Computed values

With HSE06+D3, we obtain for trigonal TiCl₂ (space group No. 157) (spin-unpolarized) a volume per atom of 19.3 Å³/atom.

With r2SCAN+rVV10, we obtain for trigonal AlSi₄As (space group No. 156) an enthalpy of formation of -0.13 eV per atom.

With hybrid DFT (HSE06), we obtain for orthorhombic Ag₂CuTaS₄ (space group No. 31) a theoretical direct band gap of 2.36 eV.

With hybrid DFT (HSE06), we obtain for monoclinic MgIn₃SnP₅ (space group No. 4) a theoretical energy band gap of 1.76 eV.